Computed values

According to r²SCAN+rVV10, PtBiSb (P213) has a mass per unit volume of 12.08 g/cc, an E_compound − E_competing phases of 10 meV per atom, an atomisation energy per atom of 4.18 eV per atom and a density of states at the Fermi level of 0.18 per eV per atom.
According to r2SCAN meta-GGA, rock-salt CdS (Fm-3m) has a mass per unit volume of 5.92 g/cc, an E_compound − E_competing phases of 80 meV per atom and an atomisation energy per atom of 2.74 eV per atom. Experiment gives CdS (hexagonal, P63mc) a density of 4.82 g/cm³ (298 K). Experiment gives CdS (phase not stated) a cohesive energy of 132 kcal/mol (four-coordinate structure).
According to HSE06 hybrid DFT, SrGaN (P4/nmm) has a mass per unit volume of 5.07 g/cc and an E_compound − E_competing phases of 39 meV per atom.
At the r²SCAN+rVV10 level, Sc5Zr3N8 (R-3m) shows a mass per unit volume of 5.49 g/cc, an E_compound − E_competing phases of 3 meV per atom, an atomisation energy per atom of 7.05 eV per atom and a density of states at the Fermi level of 0.21 per eV per atom.